Calculated properties

With r2SCAN-L, we obtain for a neutral Cu vacancy (site 2 of 2) in Ti2RhPtCu2Al2 in P-4m2 (32-atom cell, from the pure elements) (remark: doubtful: it includes the strain energy of another functional's geometry) a formation energy of 0.36 eV. Calculations on a film, in (010) orientation, of CaMg5Sn6 (thickness ≈ 14 Å, indexed as {110} in the underlying tetragonal cell, Li substituted for the outermost Mg) with r2SCAN meta-GGA (remark: doubtful) yield a work function of 3.63 eV. Calculations on the (100) surface of Rh4Co5 in I4/mmm (7.7 Å film) with MACE-MPA-0 (machine-learned potential) yield a surface energy of 2.33 J/m². Calculations on Hf3Zr2N4 in No. 12 with SevenNet-l3i5 (machine-learned potential) yield a volume of 13.2 Å³ per atom. With HSE06 hybrid DFT, we obtain for Ti substituting for W (14-fold site) in W in Pm-3n (3.12% Ti) a density of states within about 0.4 eV of the Fermi level of 0.336 states/eV per atom. With r2SCAN meta-GGA, we obtain for MgZnGa in C2/m a lattice constant a of 9.870 Å, a lattice constant b of 4.240 Å, a lattice constant c of 6.555 Å, a density of 5.051 g/cm³, a mean distance to the nearest neighbour of 2.627 Å and a β of the conventional cell of 130.2 °. Calculations on ordered Sn0.2Ge0.6Si0.2 in No. 8 with r2SCAN meta-GGA yield a density of states within about 0.4 eV of the Fermi level of 0.042 states/eV per atom. Calculations on Pb6Te3Se2S in No. 25 with rev-vdW-DF2 (remark: doubtful: the gap is so narrow that the bands may be inverted) yield an electron effective mass of 0.14 electron masses. With r2SCAN meta-GGA, we obtain for ZrIrGe in No. 62 a density of states within about 0.4 eV of the Fermi level of 0.521 states/eV per atom, a shear modulus (Hill average) of 97.49 GPa, a Young's modulus (Hill average) of 251.5 GPa, a Poisson's ratio (Hill average) of 0.290, a longitudinal speed of sound in a polycrystal of 5.296 km/s and a transverse speed of sound in a polycrystal of 2.881 km/s. Calculations on Ge5Si in No. 4 with SCAN+rVV10 yield a calculated gap between filled and empty levels of 0.179 eV. Calculations on MgAlInSnO6 in No. 146 with OFR2 yield a volume of 10.9 Å³ per atom. With RS-DDH, we obtain for Bi(Se) (site 3 of 3) in MoSSe in No. 156 (on 1 of 12 sublattice sites) (remark: doubtful: the k-mesh, or the interpolation on it, may be too coarse) a net spin moment of the cell of 0.500 μB and a largest spin moment on one atom of 0.101 μB. Calculations on an Au2SnBi(100) slab in No. 59 (film 8.8 angstroms in thickness) with r2SCAN+SOC (remark: doubtful) yield a density of states within about 0.2 eV of the Fermi level of 0.475 states/eV per atom. Calculations on Sn(Si) in Ti5Si3 (pentatitanium trisilicide) in No. 193 (on 1 of 12 sublattice sites) with MS-B86bl (remark: doubtful: it includes the strain energy of another functional's geometry) yield a substitution energy of 1.24 eV. Calculations on Sc3Ni8In in No. 156 with optB86b-vdW yield a density of states within about 0.4 eV of the Fermi level of 0.839 states/eV per atom. With DFT (PBEsol), we obtain for Au3In3Sn in No. 148 (remark: without LO-TO splitting) a highest zone-center phonon of 149 cm⁻¹. Calculations on a Cu2InSn(001) slab in No. 59 (film 14.3 angstroms in thickness) with DFT-LDA yield a work function of 4.19 eV. With DFT (PBEsol), we obtain for P substituting for Se (next to 3 Cr and 1 In) in InCr4CoSe8 in I-4m2 (1 in 16) a substitution energy of 0.51 eV. With DFT (PBEsol), we obtain for P(Sb) (site 2 of 4) in ordered AlAs0.375Sb0.625 in No. 6 (on 1 of 20 sublattice sites) (remark: doubtful: the cell isn't fully relaxed) a substitution energy of -0.67 eV. With rVV10, we obtain for Lu(Mo) in epsilon-molybdic oxide (on 1 of 8 sublattice sites) a net spin moment of the cell of 3 μB and a largest spin moment on one atom of 1.350 μB. With rVV10, we obtain for Sn substituting for Bi in Bi2Sb2SeTe5 in C2/m (1 in 6) a substitution energy of 0.20 eV. With DFT (PBEsol), we obtain for a V2Co2Zn(100) slab in No. 127 (film 10.1 angstroms in thickness) a calculated band gap of 0.00 eV. With N12, we obtain for W3MoCu2Al10 in P4/mmm a density of states within about 0.4 eV of the Fermi level of 0.183 states/eV per atom. Calculations on a film, in (001) orientation, of TaNb11 (~15 Å thick, outermost Nb replaced by Ti) with r2SCAN meta-GGA yield a work function of 3.31 eV.